First-principles data

Sr2ZnAs2 [I4/mmm, No. 139] by PBEsol -> volume 31.0 Å³/atom